| formula | symmetry | case | theory | remark | result |
|---|---|---|---|---|---|
| vertical stack of monolayer WS2 (top) and polar monolayer CuBiP2S6 (bottom) | - | 2×2 on 1×1 supercell, polar layer strained to match, polarization pointing away from WS2, which sits on the Cu-free side | optB86b-vdW | not checked against measurements; this method probably binds layers somewhat too strongly | interlayer adhesion energy 19.65 meV/Å^2 |
| Si(100)-(2×1)-H phase with all dimers doubly occupied as H–Si–Si–H | - | band of the C-C stretch of CH3 bonded to C (mixed with the rock of CH3 bonded to C; the higher in wavenumber of 2 such; one mode per cell) at the reacting site after the step Si-H* + Ru(EtCp)(dmpd) → Si-Ru(EtCp)* + Hdmpd (dmpd = 2,4-dimethylpentadienyl), cell area 1.2 nm² | GGA-PBEsol | not checked against measurements; the product may have lower forms; rough, from few k-points | infrared band strength per cell, summed over the two in-plane axes 0.2 km/mol |
| a free-standing (-111) film of 6 cation layers cut from monoclinic (P21/c) ZrO2 | - | with 2 H2O taken up on each face, doped with 2 Gd for Zr and 1 O vacancy per 44 Å² cell, dopants in the outermost cation layer | PBEsol on r²SCAN+rVV10 geometries | the same calculation in r2SCAN+rVV10 missed its lab check | energy change on dopant segregation from the film center (negative if energetically preferred) -0.839 eV per Gd |
| ordinary bond between two Si atoms near the boundary between SiO2 and Si0.75Ge0.25(001) epitaxially strained to Si | - | 1.6 Å into the Si0.75Ge0.25 from interface 1, total charge 0, reaction: Si-Si + H2S → Si-SH + H-Si | r²SCAN+rVV10 | one path at one site in one model; an end point may not be fully relaxed; more than one step, with one saddle converged; not checked against measurements | TS energy referenced to the separated reactants, neutral site and gas-phase H2S 2.45 eV |
| extra Ni atom in borosilicate glass with four B to 15 Si | - | for q = 0, averaged over cells with only the lowest-energy site of each counted | r²SCAN | not checked against measurements; the glass is a bond-switching model | incorporation energy with respect to bulk Ni 3.22 eV; E_sol vs. isolated Ni atom -1.37 eV |
| gaseous Sr(C13H25N2)2 (C13H25N2 has SMILES CC(=CC(C)=NC(C)(C)C)[N-]C(C)(C)C) | - | from the crystal with space group P21/c, 4 formula units per primitive cell | rev-vdW-DF2 | - | total dipole moment μ_tot 0.56 D; mean Sr-N bond length 2.486 Å; mean Sr-C bond length 3.013 Å |
| amorphous InGaZnO_x (In/Ga/Zn molar ratio 1/4/1) | - | O atom (bonded to 1 In and 2 Ga at 1.83 to 2.24 Å), quenched sample no. 5, free of defects | LAK on r²SCAN geometries | such values missed their lab check; a learned potential made the glass | ¹⁷O quadrupole coupling C_Q (eQV_zz/h) 5.26 MHz |
| acid attack by aqueous H3O⁺ on the silicon nitride model cluster SiF3-NHSiH3 with hydrolysis of its Si–N bond | - | 2 extra explicit H2O, [etchant] = 1 M, associative pathway | B3LYP-D4/C-PCM | this method missed its lab check; ωB97M-V's Si-N barriers are far below those from measured etch rates | G(top) − G(bottom) at 25 °C for the two points that set the ωB97M-V barrier 49.3 kJ/mol |
| surface reaction Mo(NH)(PF3)(ads) → Mo(PF3)(ads) + NH(ads) on Mo/N-terminated β-Mo2N(001) | - | - | harmonic transition-state theory on r²SCAN+rVV10//rev-vdW-DF2 | the same calculation in rev-vdW-DF2 missed its lab check on barriers; close to its periodic image, so may depend on the cell's size; only an estimate, as no saddle converged | log10(k_f/s⁻¹) at 200 °C 7.9; log10(k_f/s⁻¹) at 300 °C 9.1; log10(k_f/s⁻¹) at 400 °C 9.9; base-10 logarithm of the per-site reverse rate constant in s⁻¹ at 300 °C and unit coverages 13.1 |
| 4H-SiC | P63mc | F on C's site next to a vacancy of C, on the quasi-cubic site of C and the quasi-cubic site of C, net spin 1 μB at charge 0 and 0 μB at charge -1 | HISS | the carrier changes its orbital on the way; one vibration describes it poorly; such barriers missed their lab check, and real ones can be far lower | Marcus hole-capture barrier, q = -1 1.22 eV |
| beta-silicon nitride | P6_3/m | carbon substituting for silicon next to carbon substituting for nitrogen, lowest-energy configuration for each charge state | r²SCAN | not checked against measurements | (-1/-3) thermodynamic transition level above the valence band edge 4.06 eV; dε(-1/-3)/dP, referenced to the VBM 21 meV/GPa; pressure coefficient of the (-1/-3) transition level relative to the conduction band, as depth below the CBM -6 meV/GPa |
| O vacancy near the a-SiO2/monolayer-MoS2 interface | - | 3.2 Å into the amorphous SiO2 from interface 1, total charge 0, reaction: Si-Si + H2 → Si-H + H-Si | HSE06+D3(BJ) | one path at one site in one model; may include a change elsewhere in the stack; not checked against measurements | initial-state energy relative to the isolated neutral site and gas-phase H2 -0.14 eV; TS energy referenced to the separated reactants, neutral site and gas-phase H2 2.14 eV; energy of the reaction-path end point relative to the neutral site and H2 at infinite separation -0.97 eV |
| the reaction SiH3Cl* → SiH3* + Cl* on Ni/Si-terminated NiSi(111) precovered with 1.9 dmap per nm² | - | 1.54 nm² cell, dmap: 1-dimethylamino-2-propoxide | harmonic transition-state theory on rev-vdW-DF2 | this method missed its lab check on clean surfaces' barriers; the layer has a lower arrangement that the search missed; the barrier may be too low, as DFT didn't follow the whole path | log10(k_f/s⁻¹) at 200 °C 10.8; log10(k_f/s⁻¹) at 300 °C 11.1; log10(k_f/s⁻¹) at 400 °C 11.3; base-10 logarithm of the per-site reverse rate constant in s⁻¹ at 300 °C and unit coverages 2.1; base-10 logarithm of the reaction probability per incident gas molecule at 300 °C, if not blocked by the layer -0.2 |
| aqueous reaction HF + H12Si6 (SMILES [SiH2]1[SiH2][SiH2][SiH2][SiH2][SiH2]1) → SiH2F(SiH2SiH2SiH2SiH2SiH3) | - | 1 M in pure H2O, no dissociation, no explicit solvent waters | PBE0-D3(BJ)/SMD//B3LYP-D4 | checked against only a few measurements; the continuum hydrates HF too weakly | reaction free energy at 25 °C -49.2 kJ/mol |
| the reaction cyclo[C(CH2CH3)(SiI2)CHCHCHCH]* → cyclo[C(CH2CH3)(SiI)CHCHCHCH]* + I* on Co/Si-terminated CoSi2(110) | - | - | rev-vdW-DF2 | not checked against measurements | energy change of the surface reaction, each species adsorbed on its own -0.26 eV |
| Pca2_1 ZrO2 (001) slab in vacuum (6 cation layers) | - | polar c axis, -1.5% in-plane biaxial strain, 1 OH⁻ on the P+ face and 1 H⁺ on the P− face per 26 Å² | r²SCAN+rVV10 | not checked against measurements; rough, as the bare film leaves this phase | ΔE_rxn per pair of charges added to the faces (clean-slab reference, H2O consumed, exothermic if negative) -0.795 eV |
| galena (lead sulfide) | Fm-3m | copper interstitial defect | HSE | a lower state may be missing; this method missed its lab check | most positive stable charge state 1 e; lower end of the stable charge-state range 0.00 e |
| titanium disilicide (TiSi2) | Cmcm | zirconium diffusing by the vacancy mechanism, on the Ti site, paired with a V_Ti, axes a < c < b | RPBE on r²SCAN geometries | not checked against measurements; an upper bound; activation energies built on it missed their lab check | E_m along [001] 5.13 eV; upper limit of the migration energy within the (010) plane 5.77 eV; upper bound on the migration barrier for three-dimensional diffusion 6.76 eV; highest transition-state energy among the impurity hops, referenced to the ground-state impurity–vacancy complex 3.85 eV |
| gaseous ZnH(CF3) | - | name: hydrido(trifluoromethyl)zinc | G0W0@ωB97X-D3(BJ)//ωB97X-D3(BJ) | - | binding energy of occupied level 1, counted from the highest, with levels of like energy grouped 11.2 eV |
| gas-phase reaction Ga(C2H5)2(OH) + H2O → Ga(C2H5)(OH)2 + C2H6 | - | - | transition-state theory with Eckart tunneling on ωB97M-V//ωB97X-D3(BJ) | this method missed its lab check on rates | log₁₀ of the rate coefficient in cm³ molecule⁻¹ s⁻¹ at 100 °C in the high-pressure limit -21.0; log₁₀ of the rate coefficient in cm³ molecule⁻¹ s⁻¹ at 200 °C in the high-pressure limit -19.5; log₁₀ of the rate coefficient in cm³ molecule⁻¹ s⁻¹ at 300 °C in the high-pressure limit -18.5; log₁₀ of the rate coefficient in cm³ molecule⁻¹ s⁻¹ at 400 °C in the high-pressure limit -17.7 |
| polar Pca2_1 HfO2(001) slab between the (110) faces of two molybdenum electrodes shorted together | - | 8 cation planes, bcc Mo electrodes strained to the film, abrupt interfaces, single domain, P relative to cubic fluorite, top interface with 1/2 O removed and 1/2 N added per outermost cation, P pointing toward the top interface | LDA on r²SCAN+rVV10 geometries | not checked against measurements | change in the top electron barrier on going from the stoichiometric to the off-stoichiometric interface -0.76 eV |
| cobalt (Co) | P6_3/mmc | unsupported 1.19-nm-thick nanosheet with (0001) faces, made, thickness: 6 atomic layers, adsorbate: Cl (ordered, top side only), coverage: 9.6 atoms/nm² | RPBE on rescaled PBEsol geometries | this method missed its lab check on elements' work functions | WF (avg. of top and bottom faces) 4.74 eV |
| trimethylsilylated α-cristobalite SiO2(101) (2.4 OSiMe3/nm², 2.4 OH/nm²) | - | recoil ejection of Si(CH3)3 from the surface, COM kick to Si(CH3)3 along the outward normal, E_recoil = 9.128 eV, 1 Si-O bond to slab, group's Si at depth 2.25 Å from topmost atom, A_cell = 1.63 nm², T = 0 K, one run | r²SCAN molecular dynamics | - | PE gain (t = 11.8 fs) 1.51 eV; PE gain (t = 23.8 fs) 3.11 eV; PE gain (t = 37.3 fs) 4.58 eV; PE gain (t = 55.3 fs) 5.53 eV; PE gain (t = 74.8 fs) 6.10 eV; PE gain (t = 98.8 fs) 6.30 eV |
| the reaction MoCl4* + SiH3* → MoCl3* + SiH3Cl* on Si-terminated Mo5Si3(110) | - | - | optB88-vdW//rev-vdW-DF2 | this method puts whole depositions too far uphill; a bond is so stretched that an adsorbate may be little more than its pieces | energy change of the surface reaction, each species adsorbed on its own -0.44 eV |
| the reaction SiHCl3* → SiHCl2* + Cl* on Co/Si-terminated CoSi(100) precovered with 1.9 (EtCp) per nm² | - | 1.56 nm² cell | rev-vdW-DF2 | this method missed its lab check on clean surfaces' barriers; any barrier to entering the layer is left out; DFT didn't follow the whole path | transition-state energy referenced to the vapor-phase reactant -0.38 eV |
| RuCl4* → RuCl3* + Cl* on Ru/Si-terminated CsCl-type RuSi(110) with 4.1 I/nm² preadsorbed | - | surface cell area 0.97 nm² | optB88-vdW//rev-vdW-DF2 | the same calculation in rev-vdW-DF2 missed its lab check on clean surfaces' barriers; the saddle has no imaginary mode on a rigid slab; the layer rearranges into a higher form than its reference, and a lower one may exist | transition-state energy referenced to the vapor-phase reactant -2.32 eV; coverage-induced shift of the transition-state energy from its clean-surface value, both relative to the gas phase 1.56 eV |
| the gas-phase oxidative addition Rh(hfac)(CO) + CH3OH → RhH(CH3O)(hfac)(CO) | - | hfac: hexafluoroacetylacetonate | PW6B95-D3(BJ)//ωB97X-D3(BJ) | the same calculation in ωB97M-V missed its lab check on transition metals' reaction enthalpies | enthalpy change of the reaction at 298 K -20.7 kJ/mol |
| rhenium (Re) | P6_3/mmc | unsupported 2.95-nm-thick nanosheet with (10-11) faces, made, 28-atomic-layer slab, Re termination on both sides, each cut 0.35 Å above the adjacent layer, 300 K, current ∥ [1-210] | RPBE on rescaled r²SCAN geometries | not checked against measurements | Sharvin conductance per unit width with E_F shifted by -0.2 eV 35.7 G₀/nm; Sharvin conductance per unit width with E_F shifted by -0.1 eV 35.4 G₀/nm; Sharvin conductance per unit width with E_F shifted by +0.1 eV 35.2 G₀/nm; Sharvin conductance per unit width with E_F shifted by +0.2 eV 34.9 G₀/nm |
| amorphous indium zinc oxide with an atomic In:Zn ratio of 1:5 | - | Zn atom (with a share of the trapped electrons; neighbours O at 2.00, 2.04 and 2.07 Å; nearest metal Zn at 2.82 Å; 1.68 Å from the defect) at an O vacancy (charge 0; the missing O was bonded to 4 Zn; nearest metals Zn at 1.7 Å, Zn at 1.8 Å, Zn at 1.9 Å, Zn at 2.1 Å and Zn at 3.2 Å) | r²SCAN ΔSCF | not checked against measurements; a learned potential made the glass; it may ionize in a larger cell | ΔBE(Zn 2p) relative to the Zn mean in the defect-free film 0.15 eV |
| aqueous cleavage of the Si-O bond of Si(CH2Cl)(CH3)2-OSiH3 (a cluster model of a silylated oxide or low-k film) by acid hydrolysis with H3O⁺ | - | 3 more waters included explicitly, 1 mol dm⁻³ etchant, proceeds directly with no adduct | ωB97M-V/SMD//B3LYP-D4 | this method missed its lab check; probably too high, as the hydronium must stay beside the bond | relative electronic energy of the pre-reactive complex (separated reactants set to zero) -31.4 kJ/mol; electronic energy of the transition state relative to the separated reactants (Si-O forms, Si-O breaks and H transfer) 50.8 kJ/mol; E_elec(PC) rel. to isolated reactants -9.7 kJ/mol |
| hafnium silicate (HfSiO4) | I4_1/amd | hafnium vacancy next to titanium substituting for hafnium, charge -1, spin 1/2, about C1 symmetry, nucleus: O with 1 Si at 1.63 Å and 2 Hf at 2.11 to 2.33 Å, 2.69 Å from the atom with the most spin | PBEsol on HSE06 geometries | this charge is never the stable one | ¹⁷O Fermi contact term -5.58 MHz; ¹⁷O anisotropic hfi parameter (A∥ − a)/2 -9.70 MHz; nuclear quadrupole coupling constant of ¹⁷O 2.72 MHz; net spin within the atom's Voronoi cell 0.059 electrons |
| W self-adatom on W(110) with 25 at.% Cr in the outermost layer | - | - | transition-state theory on RPBE with PBEsol's prefactor | not checked against measurements; the slab's magnetism may be an artefact; the added element's arrangement is assumed | single-path hopping rate in the most favorable direction at 25 °C 6.7e-12 s⁻¹; single-path hopping rate in the most favorable direction at 100 °C 3.4e-07 s⁻¹; single-path hopping rate in the most favorable direction at 250 °C 0.080 s⁻¹; single-path hopping rate in the most favorable direction at 400 °C 75 s⁻¹ |